Crystal  Symmetry  Theory  Remark  Result
HfTaO₃N  P2₁, #4  DFT-r2SCAN  -  root-mean-square displacement of oxygen atoms along a at 298 K 0.067 angstrom; u_rms(O) along b at 298 K 0.071 angstrom; rms displacement of O along c at 298 K 0.069 angstrom; root-mean-square displacement of nitrogen atoms along a at 298 K 0.063 angstrom; u_rms(N) along b at 298 K 0.060 angstrom; rms displacement of N along c at 298 K 0.060 angstrom
chalcopyrite MgSnSb₂  -  DFT-r2SCAN  signs depend on the cell's orientation  second harmonic generation (SHG) coefficient d14 256 pm/V